Calculated properties

compound	space group	case	functional	remark	result
Hg2CdTeSe2	#36	H interstitial	a hydrogen-like model (on r2SCAN+rVV10's band mass)	a hydrogen-like estimate	defect's deepest level, from the nearer band edge 0.00 eV; defect's donor level, below the conduction-band bottom 0.00 eV
Cu7GaAl6O14	#12	N replacing O	r2SCAN, against HSE06's band edges	-	defect's deepest level, from the nearer band edge 0.60 eV; defect's acceptor level, above the valence-band top 0.60 eV; defect's classical barrier to capture 7.73 eV; peak energy of the acceptor's emission 2.48 eV
Mg4As2Te	Fd-3m	Si on As's site	r2SCAN+rVV10, against HSE06's band edges	-	defect's deepest level, from the nearer band edge 0.84 eV
KAgTeS3	P21/c	P on S's site	r2SCAN+rVV10, against HSE06's band edges	-	defect's deepest level, from the nearer band edge 1.17 eV; defect's acceptor level, above the valence-band top 1.17 eV; defect's classical barrier to capture 0.88 eV
MgZn2In3Al4SnSbN12	P1	N vacancy	r2SCAN, against HSE06's band edges	-	defect's deepest level, from the nearer band edge 0.15 eV
B2CS	I-42d	Be on B's site	a hydrogen-like model (on r2SCAN's band mass)	a hydrogen-like estimate	defect's deepest level, from the nearer band edge 0.07 eV; dopant acceptor level above the valence-band top 0.07 eV
ZnGaSnSb3	Imm2	Al on Sn's site	a hydrogen-like model (on r2SCAN+rVV10's band mass)	a hydrogen-like estimate	defect's deepest level, from the nearer band edge 0.01 eV; Al's acceptor level above the valence-band top 0.01 eV
CdSe2	#113	H interstitial	r2SCAN+rVV10, against HSE06's band edges	-	defect's deepest level, from the nearer band edge 0.77 eV; defect's donor level, below the conduction-band bottom 0.77 eV; defect's acceptor level, above the valence-band top 0.98 eV; formation energy of interstitial H⁺ at the valence-band top 0.51 eV
AlSiP	#160	Mg replacing Al	a hydrogen-like model (on r2SCAN's band mass)	a hydrogen-like estimate	defect's deepest level, from the nearer band edge 0.07 eV; dopant acceptor level above the valence-band top 0.07 eV
PbPtBr6	#15	H interstitial	r2SCAN+rVV10, against HSE06's band edges	-	defect's deepest level, from the nearer band edge 0.90 eV; defect's donor level, below the conduction-band bottom 0.90 eV; defect's acceptor level, above the valence-band top 1.63 eV
In7GaP8	F-43m	Zn on In's site	a hydrogen-like model (on r2SCAN+rVV10's band mass)	a hydrogen-like estimate	defect's deepest level, from the nearer band edge 0.05 eV; dopant acceptor level above the valence-band top 0.05 eV
Lu2O2Se	#139	N replacing O	r2SCAN+rVV10, against HSE06's band edges	-	defect's deepest level, from the nearer band edge 0.69 eV; dopant acceptor level above the valence-band top 0.69 eV